Calculated properties

formula; symmetry; theory; remark; theoretical band gap E_g [eV]
La₂NdO₆Rb₃; C2/m; HSE06 hybrid DFT; 4f levels left out; 4.84
BiCaIO₂; Cmcm; r2SCAN meta-GGA; -; 3.32
CN₂S₃Y₆; C2/m; r2SCAN meta-GGA; -; 0.00
B₂CrTa₂; P4/mbm; r2SCAN meta-GGA; -; 0.00
Cs2NpI2Br4; I4/mmm; HSE06 hybrid DFT; -; 2.53
Bi₂Ge₂Se₅; P3̄m1; HSE06 hybrid DFT; -; 0.79
CuF₇Na₂Ni; Imma; HSE06 hybrid DFT; -; 1.85
Au₂Br₈Ca; I422; HSE06 hybrid DFT; -; 1.44